r2SCAN meta-GGA run on La₃LuS₄ (lanthanum lutetium sulfide) in Cmmm finished: λ_e-ph = 0.509, electron mean free path at 300 K = 5.373 nm